HSE gives an O vacancy near the interface of amorphous Al2O3 on ZnO(11-20) (2.3 Å into the amorphous Al2O3 from interface 2, at a site bonded to 3 Al) (remark: one site in one model; a nearby site is lower; a lower state of another sort isn't counted; not converged with the cell's size; a lower structure may be missing; this method missed its lab check; includes rebonding) a Franck–Condon (vertical) charge transition level, +1 → +2, above the ZnO valence band edge of 0.15 eV, an E_relax after vertical transition (+1 → +2) of 1.68 eV and a ΔQ (+2/+1) of 17.2 amu^½ Å.